interstitial H near the interface of Al2O3 on In0.5Ga0.5As(110), 6.0 Å into the amorphous Al2O3 from interface 2, the lower (110) face of In0.5Ga0.5As against Al2O3, bonded to 1 O at charge +1, bonded to 2 Al at charge -1 by r2SCAN (remark: one site in one model; one charge is only metastable; includes a wider rearrangement of the stack; its depth differs with its charge; the same calculation in HSE06 missed its lab check) → defect transition level (+1/-1) above EV of In0.5Ga0.5As -0.08 eV
interstitial H atom near the interface of In0.5Ga0.5As strained in-plane to InP(001), 3.4 Å into the InP layer from interface 1, coordination 1 P (q = +1) and 1 In (q = -1) by TASK (remark: one site in one model; a metastable level in HSE06; its depth differs with its charge; the same calculation in HSE06 missed its lab check) → defect transition level (0/-1) above EV of In0.5Ga0.5As 0.39 eV
near-interface V_As in a pseudomorphic In0.5Al0.5As/In0.5Ga0.5As(001) heterostructure, distance into In0.5Ga0.5As from interface 1: 3.7 Å, first coordination shell of 2 Ga and 2 In by HISS (remark: one site in one model; one charge is only metastable; the defect moves or rebonds away from this site; not converged with the cell's size; the same calculation in HSE06 missed its lab check) → defect transition level (-1/-3) above EV of In0.5Ga0.5As 1.29 eV, defect transition level (-2/-3) above EV of In0.5Ga0.5As 1.16 eV